formula, space group, system, method, IP [eV]
Ba2PI, R-3m, (10-14) surface, r²SCAN, 3.43